DFT results

[a mean-field microkinetic model on optB88-vdW//rev-vdW-DF2 (worse than guessing on published processes)] MoO₂Br₂ + HI + H₂ thermal ALD of Mo on an Mo(110) substrate, reactants dosed in the order listed, doses: 10 Pa for 2 s then 100 Pa for 10 s then 100 Pa for 10 s, with 5 s purges (remark: this model missed its lab check; saturation is unsure, as dense layers rebuild the surface; no growth of Mo; that may be false, as this functional puts deposition too far uphill; not yet steady): net Mo gain per ALD cycle at a substrate temperature of 200 °C = 0.00 atoms/nm²
[a mean-field microkinetic model on rev-vdW-DF2 (worse than guessing on published processes)] thermal ALD of MoSi2 on Si-terminated hexagonal MoSi2(10-11) from MoF5, then SiH4, then H2, doses: 10 Pa for 2 s then 100 Pa for 10 s then 100 Pa for 10 s, with 5 s purges (remark: this model missed its lab check; some by-products' volatility is assumed; saturation is unsure, as dense layers rebuild the surface; self-limited growth, off the film's composition; the amount may depend on the film's assumed reach; the outcome rests on a by-product's vapour pressure, which is very unsure): net Mo gain per ALD cycle at a substrate temperature of 100 °C = 2.3 atoms/nm², net Si gain per ALD cycle at a substrate temperature of 100 °C = 1.4 atoms/nm²